Computed values

| compound | symmetry | system | functional | remark | specific surface energy [J/m2] | experimental value |
|---|---|---|---|---|---|---|
| TiO2(B) | - | (100) surface plane, 11.6 Å thin film | DFT (PBE) | - | 1.29 | TiO2 (rutile, P42/mnm): mean surface energy 2.2 J/m² (surface enthalpy) |
| monoclinic Hg2P3Cl | C2/c, No. 15 | (001) surface plane, 15.0 Å thin film | PBE+D3(BJ) | doubtful: it includes the strain energy of another functional's geometry | 0.85 | - |
| orthorhombic Ga3PAs2 | Imm2, No. 44 | (100) surface plane, 5.9 Å thin film | DFT (PBE) | doubtful: it includes the strain energy of another functional's geometry | 0.68 | - |
| tetragonal ordered SrSe0.5S0.5 | P4/mmm, No. 123 | (110) surface plane, 9.3 Å thin film | r2SCAN meta-GGA | - | 0.42 | - |
| orthorhombic Co3Pd | Pmmm, No. 47 | (110) surface plane, 6.2 Å thin film | DFT (PBEsol) | - | 2.14 | - |
| rhombohedral AlCu | R-3m, No. 166 | (10-10) surface plane, 5.6 Å thin film | PET-MAD-S 1.6 (machine-learned potential) | - | 1.28 | - |
| trigonal InGaAlP3 | P3m1, No. 156 | (11-20) surface plane, 8.0 Å thin film | DFT-LDA | doubtful: it includes the strain energy of another functional's geometry | 0.89 | - |
| Ca2CuO3 | Immm | (001) surface, 6.0 Å film | MACE-MPA-0 (machine-learned potential) | - | 0.72 | - |
| monoclinic Ga2AlPAs2 | Cm, No. 8 | (010) surface plane, 4.0 Å thin film | SCAN | doubtful: it includes the strain energy of another functional's geometry | 0.66 | - |
| orthorhombic ordered Sc0.8Al0.2N | Immm, No. 71 | (010) surface plane, 8.9 Å thin film | vdW-DF-cx | doubtful: it includes the strain energy of another functional's geometry | 1.53 | - |
| matlockite-type BaFCl | P4/nmm | (100) surface, 11.1 Å film | vdW-DF-cx | doubtful: it includes the strain energy of another functional's geometry | 0.63 | - |
| rhombohedral Ge2SiC | R3m, No. 160 | (11-20) surface plane, 5.3 Å thin film | PBE+D3(BJ) | doubtful: it includes the strain energy of another functional's geometry | 0.98 | - |
| monoclinic CoNiAl2 | P21, No. 4 | (100) surface plane, 4.6 Å thin film | EAM (force field) | - | 2.56 | - |
| orthorhombic ordered Hf0.5Zr0.5As2 | Pmn21, No. 31 | (100) surface plane, 3.6 Å thin film | DFT-LDA | - | 1.21 | - |
| rhombohedral NaAlSSe | R3m, No. 160 | (11-20) surface plane, 9.0 Å thin film | DFT-LDA | - | 0.63 | - |
| tetragonal Hf2MnCo | P4/mmm, No. 123 | (110) surface plane, 8.8 Å thin film | DFT (PBE) | doubtful: it includes the strain energy of another functional's geometry | 2.22 | - |
| Pb2SSe | P4/mmm | (110) surface, 12.0 Å film | PET-MAD-S 1.6 (machine-learned potential) | - | 0.17 | - |
| monoclinic AgPS3 | C2/m, No. 12 | (110) surface plane, 5.7 Å thin film | DFT (PBE) | - | 0.04 | - |
| monoclinic MgLa6In | Cm, No. 8 | (010) surface plane, 5.6 Å thin film | PET-OMAD-S (machine-learned potential) | - | 0.71 | - |
| orthorhombic TiNbSi4 | Pmma, No. 51 | (100) surface plane, 3.6 Å thin film | DFT (PBEsol) | - | 1.89 | - |
| rhombohedral ordered Sc0.5Ga0.5N | R-3m, No. 166 | (11-20) surface plane, 9.3 Å thin film | DFT (PBE) | doubtful: it includes the strain energy of another functional's geometry | 2.01 | - |
| monoclinic AuCu2Sn3 | C2/m, No. 12 | (110) surface plane, 12.4 Å thin film | DFT (PBEsol) | - | 0.92 | - |
| alpha-quartz SiO2 | P3221 | (0001) surface, 5.5 Å film | PW91 | doubtful: it includes the strain energy of another functional's geometry | 2.32 | SiO2 (quartz, P3121): mean surface energy 0.78 J/m² (powder) |
| tetragonal SrAuSi3 | I4mm, No. 107 | (100) surface plane, 6.6 Å thin film | r2SCAN meta-GGA | - | 0.79 | - |
| PbFCl-type ZrOS | - | (100) surface plane, 5.4 Å thin film | SevenNet-0+D3(BJ) (machine-learned potential) | - | 1.46 | - |
| tetragonal SiS2 | - | (110) surface plane, 6.0 Å thin film | PET-OMat-S+D3(BJ) (machine-learned potential) | - | 0.77 | - |
| rhombohedral ordered In0.5Ga0.5N | R-3m, No. 166 | (11-20) surface plane, 9.4 Å thin film | DFT (PBEsol) | - | 1.52 | - |
| monoclinic Mg5ZnO6 | C2/m, No. 12 | (100) surface plane, 12.7 Å thin film | DFT (PBE) | doubtful: it includes the strain energy of another functional's geometry | 0.95 | - |
| orthorhombic In2GaPSb2 | Imm2, No. 44 | (010) surface plane, 20.0 Å thin film | DFT (PBEsol) | doubtful: it includes the strain energy of another functional's geometry | 0.47 | - |
| D019 WCo3 | P63/mmc, No. 194 | (0001) surface plane, 4.0 Å thin film | PET-OMat-S (machine-learned potential) | - | 2.54 | - |
| β-Si3N4 | - | (0001) surface plane, 7.2 Å thin film | PET-OMat-S (machine-learned potential) | - | 2.72 | Si3N4 (phase not stated): mean surface energy 1.8 J/m² (powder, clean, not oxidised) |
| α-AlH3 | - | (11-20) surface plane, 8.8 Å thin film | r2SCAN meta-GGA | doubtful: it includes the strain energy of another functional's geometry | 0.71 | - |